[r2SCAN + T-matrix and Boltzmann transport] monoclinic ZrO2, C_O center, 3-fold O site, q = -2, 1e20 cm⁻³ defects, no phonon-carrier scattering, relaxation time approximation at 300 K (remark: this method missed its lab check on dopants that give free carriers; the defect's scattering is probably a little low; the host's anharmonic force constants fit less well than usual): phonon frequency at 50% thermal conductivity accumulation = 2.8 THz, phonon MFP Λ at κ_cum/κ_L = 50% = 25 nm
[PBEsol (partly with r2SCAN force constants) + T-matrix and Boltzmann transport] ZnInGaO4 in R3m, #160, Re_In center, ordered cell, q = +1, 3 unpaired spins, no phonon-electron scattering, n_def = 1e20 cm⁻³, 300 K, BTE-RTA (remark: the same calculation in r2SCAN missed its lab check on dopants that give free carriers; the defect's scattering is probably a little low; leaves out scattering by the defect's spin or reorientation; the real, disordered material conducts heat much less well): phonon frequency at 50% thermal conductivity accumulation = 1.6 THz, phonon MFP Λ at κ_cum/κ_L = 50% = 180 nm
[HSE06 (partly with r2SCAN force constants) + T-matrix and Boltzmann transport] zinc-blende Ge0.5Si0.5 in F-43m, #216, Rh_Ge center, ordered supercell, q = 0, 1 unpaired e⁻, 1×10²⁰ defects/cm³, 300 K, RTA solution of the BTE (remark: the same calculation in r2SCAN missed its lab check; leaves out scattering by the defect's spin or reorientation; rough, as its electronic state depends on the k-points; the real, disordered material conducts heat much less well): phonon frequency at 50% thermal conductivity accumulation = 3.1 THz, phonon MFP Λ at κ_cum/κ_L = 50% = 69 nm
[r2SCAN + T-matrix and Boltzmann transport] wurtzite InN in P63mc, interstitial Fe, charge +2, 4 unpaired electrons, no free-carrier scattering, 1e20 defects/cm³, 300 K, relaxation-time approximation (remark: this method missed its lab check on dopants that give free carriers; the defect's scattering is probably a little low; leaves out scattering by the defect's spin or reorientation): phonon frequency at 50% thermal conductivity accumulation = 1.4 THz, phonon MFP Λ at κ_cum/κ_L = 50% = 550 nm
[r2SCAN + T-matrix and Boltzmann transport] 4H-SiC, Er_Si center, 4H, Si_k site, q=+1, 2 unpaired e⁻, without carrier scattering, N_d = 1×10²⁰ cm⁻³, 300 K, single-mode relaxation-time approximation (remark: this method missed its lab check on dopants that give free carriers; the defect's scattering is probably a little low; leaves out scattering by the defect's spin or reorientation; rough, as its electronic state depends on the k-points; sensitive to a small gap between the defect's levels): phonon frequency at 50% thermal conductivity accumulation = 5.6 THz, phonon MFP Λ at κ_cum/κ_L = 50% = 100 nm
[r2SCAN + T-matrix and Boltzmann transport] bixbyite In2O3 in Ia-3, B on In's site, C2-symmetric In site, charge +2, B relaxed off the site, no free-carrier scattering, 1e20 defects/cm³, 300 K, relaxation-time approximation (remark: this method missed its lab check on dopants that give free carriers; the defect's scattering is probably a little low): phonon frequency at 50% thermal conductivity accumulation = 1.2 THz, phonon MFP Λ at κ_cum/κ_L = 50% = 180 nm
[HSE06 (partly with r2SCAN force constants) + T-matrix and Boltzmann transport] beta-Si3N4, As_N center, 6h N site, q = -2, As off-site, no free-carrier scattering, 1×10²⁰ cm⁻³, 300 K, RTA (remark: the same calculation in r2SCAN missed its lab check on dopants that give free carriers; the defect's scattering is probably a little low; may not be converged in the phonon mesh; this method makes the pure crystal's conductivity far too high): phonon frequency at 50% thermal conductivity accumulation = 2.5 THz, phonon MFP Λ at κ_cum/κ_L = 50% = 400 nm
[HSE06 (partly with r2SCAN force constants) + T-matrix and Boltzmann transport] ZnO, Au_Zn center, 1E20 defects/cm3 of charge +1, Au relaxes away from the ideal site, no phonon scattering by carriers, single-mode RTA, 300 K (remark: the same calculation in r2SCAN missed its lab check on dopants that give free carriers; the defect's scattering is probably a little low): phonon frequency at 50% thermal conductivity accumulation = 1.8 THz, phonon MFP Λ at κ_cum/κ_L = 50% = 55 nm
[HSE06 (partly with r2SCAN force constants) + T-matrix and Boltzmann transport] α-Ga2O3 in R-3c, As on O's site, charge +5, As relaxed off the site, like an interstitial beside a vacancy, no free-carrier scattering, 1e20 defects/cm³, 300 K, relaxation-time approximation (remark: the same calculation in r2SCAN missed its lab check on dopants that give free carriers; the defect's scattering is probably a little low; rough, as a distortion around the defect is nearly unstable): phonon frequency at 50% thermal conductivity accumulation = 2.8 THz, phonon MFP Λ at κ_cum/κ_L = 50% = 17 nm
[PBEsol (partly with r2SCAN force constants) + T-matrix and Boltzmann transport] AlAs, F_i center, BTE-RTA, T = 300 K, q = -1, n_def = 1e20 cm⁻³, carrier-phonon scattering not included (remark: the same calculation in r2SCAN missed its lab check on dopants that give free carriers; the defect's scattering is probably a little low): phonon frequency at 50% thermal conductivity accumulation = 1.5 THz, phonon MFP Λ at κ_cum/κ_L = 50% = 400 nm
[PBEsol (partly with r2SCAN force constants) + T-matrix and Boltzmann transport] wurtzite BeO, As_i center, BTE-RTA, T = 300 K, q = +3, n_def = 1e20 cm⁻³, carrier-phonon scattering not included (remark: the same calculation in r2SCAN missed its lab check on dopants that give free carriers; the defect's scattering is probably a little low): phonon frequency at 50% thermal conductivity accumulation = 8.0 THz, phonon MFP Λ at κ_cum/κ_L = 50% = 26 nm
[HSE06 (partly with r2SCAN force constants) + T-matrix and Boltzmann transport] InAs, B_i center, BTE-RTA, T = 300 K, q = +1, n_def = 1e20 cm⁻³, carrier-phonon scattering not included (remark: the same calculation in r2SCAN missed its lab check on dopants that give free carriers; the defect's scattering is probably a little low; from a small supercell, whose images affect the defect strongly): phonon frequency at 50% thermal conductivity accumulation = 0.79 THz, phonon MFP Λ at κ_cum/κ_L = 50% = 380 nm
[r2SCAN + T-matrix and Boltzmann transport] MgO, Bi_Mg center, BTE-RTA, T = 300 K, q = +3, n_def = 1e20 cm⁻³, carrier-phonon scattering not included (remark: this method missed its lab check on dopants that give free carriers; the defect's scattering is probably a little low): phonon frequency at 50% thermal conductivity accumulation = 6.7 THz, phonon MFP Λ at κ_cum/κ_L = 50% = 18 nm
[PBEsol (partly with r2SCAN force constants) + T-matrix and Boltzmann transport] GaN, Cr_Ga center, defect conc. 1E20/cm³, zero charge, 3 unpaired e⁻, temp. 300 K, relaxation-time approx. (remark: the same calculation in r2SCAN missed its lab check; leaves out scattering by the defect's spin or reorientation; from a small supercell, whose images affect the defect strongly; the force constants are rough; sensitive to a small gap between the defect's levels): phonon frequency at 50% thermal conductivity accumulation = 4.1 THz, phonon MFP Λ at κ_cum/κ_L = 50% = 140 nm
[HSE06 (partly with r2SCAN force constants) + T-matrix and Boltzmann transport] monoclinic HfO2 in P21/c, interstitial P, charge +3, no free-carrier scattering, 1e20 defects/cm³, 300 K, relaxation-time approximation (remark: the same calculation in r2SCAN missed its lab check on dopants that give free carriers; the defect's scattering is probably a little low; the host's anharmonic force constants fit less well than usual): phonon frequency at 50% thermal conductivity accumulation = 1.9 THz, phonon MFP Λ at κ_cum/κ_L = 50% = 42 nm
[PBEsol (partly with r2SCAN force constants) + T-matrix and Boltzmann transport] Si, Br_Si center, charge state +2, 1 unpaired electron, free-carrier scattering neglected, defect concentration 1 × 10²⁰ cm⁻³, T = 300 K, RTA (remark: the same calculation in r2SCAN missed its lab check on dopants that give free carriers; leaves out scattering by the defect's spin or reorientation; from a small supercell, whose images affect the defect strongly): phonon frequency at 50% thermal conductivity accumulation = 1.3 THz, phonon MFP Λ at κ_cum/κ_L = 50% = 1400 nm
[PBEsol (partly with r2SCAN force constants) + T-matrix and Boltzmann transport] zinc-blende GaAs in F-43m, Ir on Ga's site, neutral, 1e20 defects/cm³, 300 K, relaxation-time approximation (remark: the same calculation in r2SCAN missed its lab check; rough, as its electronic state depends on the k-points; the force constants are rough; sensitive to a small gap between the defect's levels): phonon frequency at 50% thermal conductivity accumulation = 2.0 THz, phonon MFP Λ at κ_cum/κ_L = 50% = 48 nm
[PBEsol (partly with r2SCAN force constants) + T-matrix and Boltzmann transport] cubic diamond (C), Cu_i center, charge state q = 0, spin S = 1/2, defect density 1×10²⁰ cm⁻³, relaxation time approximation at 300 K (remark: the same calculation in r2SCAN missed its lab check; leaves out scattering by the defect's spin or reorientation; rough, as its electronic state depends on the k-points; the force constants are rough): phonon frequency at 50% thermal conductivity accumulation = 12 THz, phonon MFP Λ at κ_cum/κ_L = 50% = 80 nm
[r2SCAN + T-matrix and Boltzmann transport] α-Al2O3, C_O center, defect conc. 1E20/cm³, zero charge, 2 unpaired e⁻, temp. 300 K, relaxation-time approx. (remark: this method missed its lab check; leaves out scattering by the defect's spin or reorientation): phonon frequency at 50% thermal conductivity accumulation = 4.7 THz, phonon MFP Λ at κ_cum/κ_L = 50% = 55 nm